beta-silicon nitride | r2SCAN | crystal density 3.20 g/cc | E<sub>hull</sub> (compound itself excluded from the hull) -500 meV per atom | cohesive energy 6.02 eV per atom [observed: density = 3.19 g/cm³ (β, hexagonal, theoretical density); Si3N4 (hexagonal): cohesive energy = 5.93 eV per atom (atomization energy from thermochemical data at 298 K)]
BLiO<sub>3</sub>Zn (Cc, No. 9) | r2SCAN | crystal density 3.70 g/cc | E<sub>hull</sub> (compound itself excluded from the hull) 11 meV per atom | cohesive energy 5.18 eV per atom
barium zirconium borate (R-3c, No. 167) | r2SCAN | crystal density 4.37 g/cc | E<sub>hull</sub> (compound itself excluded from the hull) -24 meV per atom | cohesive energy 6.89 eV per atom
Cd<sub>2</sub>Te<sub>3</sub>Zn (Imm2, No. 44) | r2SCAN | crystal density 5.67 g/cc | E<sub>hull</sub> (compound itself excluded from the hull) 7 meV per atom | cohesive energy 2.30 eV per atom
Cd8Sn8Sb4As12Br (P2), no spin | r2SCAN+rVV10 | crystal density 5.66 g/cc | cohesive energy 2.74 eV per atom | D(E<sub>F</sub>) 0.052 per eV per atom
MgOTi<sub>3</sub> (Cmcm, No. 63) | r2SCAN | crystal density 4.12 g/cc | E<sub>hull</sub> (compound itself excluded from the hull) 153 meV per atom | cohesive energy 4.79 eV per atom | D(E<sub>F</sub>) 0.56 per eV per atom
CaPdBi (Pnma) | r2SCAN | crystal density 8.14 g/cc | E<sub>hull</sub> (compound itself excluded from the hull) -55 meV per atom | cohesive energy 3.64 eV per atom | D(E<sub>F</sub>) 0.49 per eV per atom
K2ZnTiO4 (Pca21) | r2SCAN | crystal density 3.35 g/cc | E<sub>hull</sub> (compound itself excluded from the hull) 10 meV per atom | cohesive energy 4.79 eV per atom
RuRh (P-3m1) | r2SCAN | crystal density 12.43 g/cc | E<sub>hull</sub> (compound itself excluded from the hull) -2 meV per atom | cohesive energy 5.88 eV per atom | D(E<sub>F</sub>) 1.02 per eV per atom
Bi16Ti15SiO56 (P-1) | r2SCAN | crystal density 7.42 g/cc | E<sub>hull</sub> (compound itself excluded from the hull) 51 meV per atom | cohesive energy 5.45 eV per atom
AgAlV (P4/nmm, No. 129) | PBEsol | crystal density 6.92 g/cc | E<sub>hull</sub> (compound itself excluded from the hull) -15 meV per atom | D(E<sub>F</sub>) 0.43 per eV per atom
Al32O (P-43m), no spin | r2SCAN | crystal density 2.80 g/cc | D(E<sub>F</sub>) 0.33 per eV per atom